DFT results

PBEsol ΔSCF on r²SCAN+rVV10 geometries gives a Si atom (bonded to O and 3 C) of intact adsorbed SiMe3(OEt) on clean Ru(0001) (coverage 0.99 per nm²) (remark: not checked against measurements; at best metastable, as a reacted form is lower; the hole is probably overscreened in this small cell) a core-level Si 2p3/2 binding-energy shift (relative to Si bonded to O and 3 C in gaseous SiMe3(OEt), after adding the adsorbate-free surface's work function) of 0.11 eV. HSE06 ΔSCF on r²SCAN+rVV10 geometries gives a Si atom (bonded to 4 F, and to O of the surface) of intact adsorbed SiF4 on amorphous Al2O3 surface at a coverage of 7.2 F atoms per nm² (coverage 0.90 per nm²) (remark: not checked against measurements; one small patch, and a learned potential made the glass; the surface is metastable, as it has a lower form; at best metastable, as a reacted form is lower; a bond of the surface opens) a core-level Si 2p3/2 binding-energy shift (relative to Si bonded to 4 F in gaseous SiF4) of -0.74 eV. r²SCAN ΔSCF on r²SCAN+rVV10 geometries gives a Si atom (in C4H13N2Si; bonded to H and 2 N, and to O of the surface) of the adsorbed product of the step O-H* + SiH(NMe2)3 → O-SiH(NMe2)2* + HNMe2 on OH-terminated amorphous SiO2 (4.1 OH nm⁻²) (coverage 0.69 per nm²) (remark: not checked against measurements; one small patch, and a learned potential made the glass; the surface is metastable, as it has a lower form; the product may have lower forms) a core-level Si 2p3/2 binding-energy shift (relative to Si bonded to H and 3 N in gaseous SiH(NMe2)3) of 1.09 eV, an initial-state part of the Si 2p3/2 shift (relative to Si bonded to H and 3 N in gaseous SiH(NMe2)3) of 1.59 eV and a final-state (screening) part of the Si 2p3/2 shift (relative to Si bonded to H and 3 N in gaseous SiH(NMe2)3) of -0.50 eV. HSE06 ΔSCF on r²SCAN+rVV10 geometries gives a Si atom (in Cl5Si2; bonded to 2 Cl and Si, and to O of the surface) of reacted Si2Cl6 (split into Cl5Si2 (on O) and Cl (with no bond to the surface)) on OH-terminated amorphous HfO2 (6.7 OH nm⁻²) (coverage 0.84 per nm²) (remark: not checked against measurements; one small patch, and a learned potential made the glass; other products may be lower) a core-level Si 2p3/2 binding-energy shift (relative to Si bonded to 3 Cl and Si in gaseous Si2Cl6) of -2.30 eV. r²SCAN ΔSCF on r²SCAN+rVV10 geometries gives a Si atom (bonded to 2 H and 2 N, and to Co of the surface) of intact adsorbed SiH2(NEt2)2 on bare CoSi2(111) slab whose topmost trilayer is Si–Co–Si (coverage 0.91 per nm²) (remark: not checked against measurements; partly dissociated, with a bond stretched by over 18%; at best metastable, as a reacted form is lower) a core-level Si 2p3/2 binding-energy shift (relative to Si bonded to 2 H and 2 N in gaseous SiH2(NEt2)2, after adding the adsorbate-free surface's work function) of -0.97 eV, an initial-state part of the Si 2p3/2 shift (relative to Si bonded to 2 H and 2 N in gaseous SiH2(NEt2)2, after adding the adsorbate-free surface's work function) of 1.63 eV and a final-state (screening) part of the Si 2p3/2 shift (relative to Si bonded to 2 H and 2 N in gaseous SiH2(NEt2)2, after adding the adsorbate-free surface's work function) of -2.60 eV.